(0001)-oriented wurtzite-type Ga0.67Sc0.33N between N-terminated MoN(0001) electrodes at zero bias, 8 cation planes thick, ordered alloy with zigzag chains of the rarer cation, NiAs-type MoN strained to fit the film, abrupt single-domain model, at the interface that the polarization points away from by r2SCAN+rVV10 (remark: not checked against measurements; an electrode reconstructed) => areal density of N(film)–N(electrode) contacts 7.0 per nm², shortest interatomic distance between nitrogen in the film and nitrogen in the electrode 1.39 Å, mean separation of contacting N atoms, one in the film and one in the electrode 1.39 Å, area-normalised count of contacts from film scandium to electrode nitrogen 3.5 per nm², minimum d(Sc–N) across the interface (film Sc, electrode N) 2.15 Å, interatomic distance averaged over Sc(film)···N(electrode) contacts 2.15 Å